First-principles data

At the revPBE+D3(BJ) level, the Bi_Si defect in α-cristobalite SiO2 [P4_12_12] (sublattice concentration 1/8) shows a net spin magnetisation per cell of 1 μB and a highest spin magnetic moment among all atomic sites of 0.242 μB.

According to hybrid DFT (HSE06), Cd5HgS3TeSe2 [Pm] (remark: doubtful: it includes the strain energy of another functional's geometry) has an energy relative to the composition-weighted average of Cd5HgS3Te3 and Cd5HgS3Se3 in their Pm forms of 1.116 meV/atom.

At the DFT-PBEsol level, the (100) surface plane of Sr2Ca2Bi2O [Imm2] (t_film = 12.0 Å) shows a γ_surf of 0.8 J/m^2.

At the DFT (r2SCAN) level, MAX-phase Ti2AlN shows a N(E) within ~0.4 eV of E_F of 0.432 states/eV per atom.

At the DFT-PBEsol level, the (110) surface plane of beta-CoGa (t_film = 8.1 Å) shows a workfunction of 4.9 eV.

At the DFT (r2SCAN) level, the (100) surface of HfO2 [P42/nmc] (8.9 Å film) shows a valence band maximum below the vacuum level of 5.3 eV.

At the DFT (r2SCAN) level, the neutral Zr_Hf defect in HfZr2AlC4 [Pmmm] (32-atom host supercell) shows a N(E) within ~0.4 eV of E_F of 0.364 states/eV per atom.

According to DFT-PBE, BaGa3Au2 [P-3m1] has a N(E) within ~0.4 eV of E_F of 0.450 states/eV per atom.